Calculated properties

Task: estimate the r2SCAN molecular dynamics result for a recoil event initiated on the carbon sublattice of silicon carbide (SiC) (P63mc) (4H polytype, on one of the polytype's inequivalent sites, bonded to 4 Si, 192-atom cell at 0 K, kicked along [-1 0.52 0.48 0.73], 45° from pointing at a bonded neighbour, on a line that passes 0.9 Å from the Si atom 4.3 Å ahead, one trajectory after a recoil of 27.1 eV).
Answer: t(E_pot,max) 59.6 fs, PKA displacement magnitude Δr at maximum E_pot 4.38 Å, d_min(C–C) reached in the cell 1.29 Å, C–Si distance of closest approach in the simulation cell 1.43 Å and d_min(Si–Si) reached in the cell 2.33 Å

Q: What does r2SCAN molecular dynamics give for a recoil event initiated on the oxygen sublattice of IGZO (InGaZnO4) (layered, Ga/Zn-ordered structure, axes b < a < c, bonded to 1 Ga and 3 In, 182-atom cell at 0 K, kicked about 3° off [-100], 28° from pointing at a bonded neighbour, on a line that passes 1.1 Å from the In atom 2.0 Å ahead, one trajectory after a recoil of 22.6 eV) (remark: may be off, as a trajectory didn't conserve energy well)?
A: The t(E_pot,max) is 122.2 fs, the PKA displacement magnitude Δr at maximum E_pot is 2.52 Å, the d_min(Ga–Ga) reached in the cell is 2.69 Å, the Ga–In distance of closest approach in the simulation cell is 2.88 Å, the Ga–O distance of closest approach in the simulation cell is 1.46 Å and the Ga–Zn distance of closest approach in the simulation cell is 2.76 Å.